According to PET-OMat-S (machine-learned potential), a neutral Ti vacancy (site 2 of 2) in BaSr2Ti2SnO9 in P3m1 (30-atom cell, from the pure elements) has a defect formation energy of 14.23 eV.
According to PET-OMat-S+D3(BJ) (machine-learned potential), a neutral Sb monovacancy (VSb) (site 1 of 3) in BiSb<sub>3</sub>Se<sub>3</sub>Te<sub>3</sub> in No. 8 (30-atom cell, from the pure elements) has a defect formation energy of 1.84 eV.
At the PBEsol level, a neutral Al monovacancy (VAl) in MgInAlO<sub>4</sub> in No. 160 (28-atom cell, from the pure elements) shows a defect formation energy of 11.77 eV.
According to MACE-MPA-0 (machine-learned potential), a neutral In monovacancy (VIn) (site 3 of 3) in ordered Sc<sub>0.5</sub>In<sub>0.5</sub>N in No. 25 (24-atom cell, from the pure elements) has a defect formation energy of 2.60 eV.
At the r2SCAN level, a neutral Zn monovacancy (VZn) (site 1 of 2) in Zn<sub>2</sub>SiGeAs<sub>4</sub> in No. 82 (40-atom cell, from the pure elements) (remark: doubtful) shows a defect formation energy of 2.45 eV.
According to PBE, a neutral native Cs interstitial (Cs<sub>i</sub>) in CsCl-type CsI in No. 221 (32-atom cell, Cs-rich) has a defect formation energy of 2.53 eV.
According to PBE, a neutral N interstitial in Hf7TiC4N4 in Pmm2 (32-atom cell, from the pure elements) (remark: doubtful) has a defect formation energy of 3.17 eV.
According to PBEsol, a neutral Se monovacancy (VSe) (site 4 of 5) in ordered Cd<sub>0.2</sub>Zn<sub>0.8</sub>Se in No. 8 (30-atom cell, from the pure elements) has a defect formation energy of 3.57 eV.
According to PET-OMAD-S (machine-learned potential), a neutral N monovacancy (VN) (next to 2 Nb and 4 Zr) in ZrNbN<sub>2</sub> in No. 51 (32-atom cell, from the pure elements) has a defect formation energy of 2.97 eV.
At the PBE level, a neutral Zr-on-Ti antisite in Sr3ZrTi2O9 in P-3m1 (30-atom cell, from the pure elements) (remark: doubtful: it includes the strain energy of another functional's geometry) shows a defect formation energy of 0.60 eV.
According to MACE-MPA-0 (machine-learned potential), a neutral Zr monovacancy (VZr) in ZrTi<sub>2</sub>N<sub>3</sub> in No. 139 (30-atom cell, from the pure elements) has a defect formation energy of 3.54 eV.
According to r2SCAN, a neutral Zr monovacancy (VZr) in C49 ZrSi<sub>2</sub> (54-atom cell, Si-rich) has a defect formation energy of 1.79 eV.
At the r2SCAN level, a neutral B vacancy in AlB2-type YB2 in P6/mmm (under -1% of biaxial strain in the (0001) plane, 36-atom cell, Y-rich) (remark: doubtful: it includes the strain energy of another functional's geometry) shows a defect formation energy of 1.63 eV.
At the PBEsol level, neutral antisite Nb on the C sublattice (NbC) (next to 1 Nb and 5 Ta) in Ta<sub>5</sub>NbC<sub>3</sub> in No. 1 (36-atom cell, from the pure elements) shows a defect formation energy of 8.96 eV.
At the PBEsol level, a neutral Si monovacancy (VSi) in B20 MnSi in No. 198 (32-atom cell, Mn-rich) shows a defect formation energy of 2.35 eV.
At the PET-OMAD-S (machine-learned potential) level, a neutral Se vacancy (site 4 of 8) in Ta3MoSe8 in P1 (24-atom cell, from the pure elements) (remark: doubtful: it includes the strain energy of another functional's geometry) shows a defect formation energy of 2.91 eV.
According to PBE, neutral B in an interstitial position (B<sub>i</sub>) in Hf<sub>2</sub>GaSb<sub>3</sub> in No. 115 (24-atom cell, from the pure elements) (remark: doubtful: it includes the strain energy of another functional's geometry) has a defect formation energy of 1.47 eV.
At the PBE level, a neutral Sn monovacancy (VSn) in ordered Ge<sub>0.875</sub>Sn<sub>0.125</sub> in No. 156 (under +3% of biaxial strain in the (0001) plane, 32-atom cell, Sn-rich) shows a defect formation energy of 2.34 eV.
At the PBEsol level, a neutral C monovacancy (VC) (next to 6 Ta) in HfTa<sub>4</sub>C<sub>5</sub> in No. 12 (30-atom cell, from the pure elements) shows a defect formation energy of 0.58 eV.
According to PBEsol, a neutral Hf vacancy in Hf3GeO8 in P-43m (24-atom cell, from the pure elements) (remark: doubtful: it includes the strain energy of another functional's geometry) has a defect formation energy of 17.00 eV.
At the MACE-MPA-0+D3(BJ) (machine-learned potential) level, a neutral Y vacancy in M'-YTaO4 in P2/c (24-atom cell, from the pure elements) shows a defect formation energy of 13.24 eV.
According to PBEsol, a neutral Si monovacancy (VSi) (site 1 of 2) in ordered Sn<sub>0.25</sub>Si<sub>0.75</sub>O<sub>2</sub> in No. 65 (24-atom cell, from the pure elements) has a defect formation energy of 13.45 eV.
At the SevenNet-0 (machine-learned potential) level, neutral antisite Si on the Sn sublattice (SiSn) in SnSi<sub>2</sub>C<sub>3</sub> in No. 156 (54-atom cell, from the pure elements) shows a defect formation energy of -2.84 eV.
At the revPBE+D3(BJ) level, a neutral O vacancy (site 1 of 3) in Li3AsO4 in Pmn21 (32-atom cell, from the pure elements) (remark: doubtful: it includes the strain energy of another functional's geometry) shows a defect formation energy of 3.22 eV.